DFT results

| Crystal | Symmetry | Method | ν of the strongest IR band [1/cm] | Infrared intensity IIR of the strongest IR-active phonon [km/mol] | sum of infrared (IR) band intensities [km/mol] | Maximum polar-mode LO frequency ωLO [1/cm] |
|---|---|---|---|---|---|---|
| RuGa3 | P42/mnm, no. 136 | DFT-r2SCAN | 315 | 709 | 2499 | 345 |